First-principles data

formula, symmetry, case, method, remark, result
Ir, C2/m, -, optB88-vdW, -, electronic density of states near the Fermi level (within about 0.4 eV) 1.048 states/eV per atom
(100) Ti2CuH2 surface, "I4/mmm, #139", 7.8 Å thick film, OFR2, -, electron work function 3.78 eV
HfTaSe2Te2, "C2/m, #12", "2D sheet, layer number N = 1", r2SCAN+D3(BJ)-ATM, -, E_form -0.84 eV/atom
ScV2Ga4, "I4/mmm, #139", "Ga_V (q = 0) center, 28-atom cell, chemical potentials of the pure elements", r2SCAN meta-GGA, "doubtful: the cells may be in different spin or electronic states, so their differences needn't come from the stated change", formation energy E_f 0.76 eV